First-principles data

Q: What does r2SCAN+rVV10 give for the (100) surface of Sc3NiC4 [Immm] (3.4 Å film)?
A: The mean density of states in a window of roughly ±0.2 eV centred on EF is 0.501 states/eV per atom.